First-principles data

La2MnSnO6 in R-3 | r2SCAN+U | electron mass (in the ab plane): 0.85 m_e | electron mass (along c): 0.52 m_e
monoclinic SrCoPuO₅ in C2/c | r2SCAN+U shifted to the HSE06 gap | refractive index at long wavelengths: 2.22 | electronic permittivity: 4.91 | refractive index at 589 nm: 2.51 | birefringence at long wavelengths: 0.059 | birefringence at 589 nm: 0.287 | onset of direct absorption at 1 per μm: 2.17 eV
zinc-blende GaN in F-43m | DFT-r2SCAN | electron density of states mass: 0.18 m_e | effective density of conduction states at 300 K: 1.9e+18 per cm³ | hole mass: 0.92 m_e | hole density of states mass: 2.9 m_e | effective density of valence states at 300 K: 1.3e+20 per cm³ | distance to the next valence band: 0.00 eV; vs observed: GaN (hexagonal, P63mc): hole mass 0.8 m_e (300 K)
alpha-Sn in Fd3̄m | DFT-r2SCAN | colour CIELAB (L*): 71 | colour CIELAB (a*): 1 | colour CIELAB (b*): -4 | colour CIELAB (C*): 4
hexagonal BaNi₃Ge₂ in P6₃/mmc | DFT-r2SCAN | mean Bader basin volume (Ba): 27.2 Å³ | mean Bader basin volume (Ni): 13.5 Å³ | mean Bader basin volume (Ge): 19.3 Å³
orthorhombic Fe₂PtO₆ in Pnnm | r2SCAN+U | resistivity times mean free path along worst axis: 273 ×10⁻¹⁶ Ω m²
monoclinic Ca₂Cu₂Al in C2/c | DFT-r2SCAN | plasma frequency: 3.79 eV | rms Fermi velocity: 4.17 ×10⁵ m/s | resistivity times mean free path: 16.1 ×10⁻¹⁶ Ω m² | lowest plasma frequency: 3.04 eV | highest plasma frequency: 4.84 eV | resistivity times mean free path along best axis: 10.5 ×10⁻¹⁶ Ω m²
monoclinic NaLi₂TiF₈ in P2/m | DFT-HSE06 | theoretical least direct gap: 4.19 eV
CsCa(NO2)3 in R3 | DFT-r2SCAN | elastic constant (C11): 44.9 GPa | elastic constant (C12): 17.3 GPa | elastic constant (C13): 23.3 GPa | elastic constant (C33): 43.8 GPa | elastic constant (C44): 19.7 GPa | elastic constant (C14): 5.7 GPa
pyrochlore Dy₂V₂O₇ | r2SCAN+U (remark: 4f levels left out; 4f moments left out) | gap slope with pressure: -1.6 meV/GPa | theoretical gap slope with log volume: 0.34 eV | theoretical least direct gap slope with log volume: -0.19 eV | log moment slope with log volume: 0.50 | hydrostatic bulk modulus: 216 GPa
WCrRh6 in P-6m2 | DFT-r2SCAN | field gradient Vzz (W): -4.12 ×10²¹ V/m² | field gradient's asymmetry (W): 0.00 | field gradient Vzz (Cr): -0.09 ×10²¹ V/m² | field gradient's asymmetry (Cr): 0.00 | quadrupole coupling size (Cr): 0.311 MHz | highest NQR line (Cr): 0.155 MHz
Ca4AuGa in C2/c | DFT-r2SCAN | interband ε2 (0.5 eV): 70 | interband ε2 (0.75 eV): 45 | interband ε2 (1 eV): 31 | interband ε2 (1.25 eV): 21 | interband ε2 (1.5 eV): 17 | interband ε2 (2 eV): 10
antifluorite Li₂Po | r2SCAN+rVV10 shifted to the HSE06 gap | direct absorption at 589 nm: 0.00 per μm | efficiency of an ideal solar cell 0.5 μm thick by direct absorption: 8.2 %
tetragonal HfS in I4₁md | DFT-HSE06 | theoretical band gap: 0.32 eV
trigonal BaNi₆B₄ in P3̄m1 | DFT-r2SCAN | field gradient Vzz (Ba): 16.6 ×10²¹ V/m² | field gradient's asymmetry (Ba): 0.00 | quadrupole coupling size (Ba): 94.5 MHz | highest NQR line (Ba): 47.3 MHz | field gradient Vzz (Ni): 1.75 ×10²¹ V/m² | field gradient's asymmetry (Ni): 0.84
monoclinic Au₂Ga in P2₁/m | DFT-r2SCAN | elastic constant (C11): 141 GPa | elastic constant (C12): 98.7 GPa | elastic constant (C13): 113 GPa | elastic constant (C22): 99.5 GPa | elastic constant (C23): 92.2 GPa | elastic constant (C33): 193 GPa
tetragonal AgAu₂Bi₂ in P4/mbm | DFT-r2SCAN | permittivity at 633 nm (ε1): -12 | permittivity at 633 nm (ε2): 27
orthorhombic PdAu₆Sn in Amm2 | DFT-r2SCAN | reflectance (450 nm): 57 % | reflectance (550 nm): 63 % | reflectance (633 nm): 68 % | reflectance (650 nm): 69 %
trigonal Eu₂SF₂ in P3̄m1 | DFT-r2SCAN | energy above hull: 19 meV/atom | cohesive energy: 5.23 eV/atom | density: 6.22 g/cm³
tetragonal La₃Nb₂N₅Se₂ in I4/mmm | DFT-HSE06 | theoretical band gap: 0.47 eV
tetragonal K₂TcF₆ in P4₂/mnm | r2SCAN shifted to the HSE06 gap | onset of direct absorption at 1 per μm: 7.30 eV | theoretical onset above band gap: 2.79 eV | onset of direct absorption at 10 per μm: 7.67 eV | direct absorption at 589 nm: 0.00 per μm | efficiency of an ideal solar cell 0.5 μm thick by direct absorption: 0.0 %
orthorhombic ZnPtRh₂O₆ in Cmmm | DFT-r2SCAN | states at the Fermi level: 0.48 per eV per atom
tetragonal ZrTiPd₂Cu₂Al₂ in P4̄m2 | DFT-r2SCAN | elastic constant (C11): 236 GPa | elastic constant (C12): 89.0 GPa | elastic constant (C13): 141 GPa | elastic constant (C33): 184 GPa | elastic constant (C44): 70.5 GPa | elastic constant (C66): 24.2 GPa
orthorhombic TlThBr₅ in Immm | r2SCAN+rVV10 | hole mass (along c): 0.45 m_e | hole mass (along a): 0.75 m_e | hole mass (along b): 9.9 m_e